First-principles data

- Zr2AlGe in P21/m: r2SCAN reflectance (450 nm) 46 %, reflectance (550 nm) 47 %, reflectance (633 nm) 47 %, reflectance (650 nm) 47 %
- Sr2Al2Ge2P in C2/m: r2SCAN reflectance (450 nm) 44 %, reflectance (550 nm) 40 %, reflectance (633 nm) 42 %, reflectance (650 nm) 43 %
- ScAg2Au in Pmmn: r2SCAN reflectance (450 nm) 44 %, reflectance (550 nm) 53 %, reflectance (633 nm) 53 %, reflectance (650 nm) 52 %
- MoRh3Zn2 in P4/mmm: r2SCAN reflectance (450 nm) 56 %, reflectance (550 nm) 63 %, reflectance (633 nm) 63 %, reflectance (650 nm) 63 %
- Hf3Mn2Al in P4/mmm: r2SCAN reflectance (450 nm) 55 %, reflectance (550 nm) 57 %, reflectance (633 nm) 53 %, reflectance (650 nm) 52 %
- BaNiRhZn in R3m: r2SCAN reflectance (450 nm) 50 %, reflectance (550 nm) 47 %, reflectance (633 nm) 50 %, reflectance (650 nm) 50 %
- Sc2HfGa in P4/mmm: r2SCAN reflectance (450 nm) 46 %, reflectance (550 nm) 49 %, reflectance (633 nm) 55 %, reflectance (650 nm) 56 %
- Sr2Ga5Ge3 in P-4m2: r2SCAN reflectance (450 nm) 64 %, reflectance (550 nm) 58 %, reflectance (633 nm) 60 %, reflectance (650 nm) 60 %
- CuNb4C2S4 in P3m1: r²SCAN+rVV10 reflectance (450 nm) 42 %, reflectance (550 nm) 37 %, reflectance (633 nm) 39 %, reflectance (650 nm) 37 %
- Hf4NiN2 in Cmcm: r2SCAN reflectance (450 nm) 41 %, reflectance (550 nm) 43 %, reflectance (633 nm) 45 %, reflectance (650 nm) 46 %
- Ni5SnTe2 in I4/mmm: r²SCAN+rVV10 reflectance (450 nm) 52 %, reflectance (550 nm) 60 %, reflectance (633 nm) 64 %, reflectance (650 nm) 65 %
- Nb5Ge3 in P63/mcm: r2SCAN reflectance (450 nm) 50 %, reflectance (550 nm) 51 %, reflectance (633 nm) 57 %, reflectance (650 nm) 57 %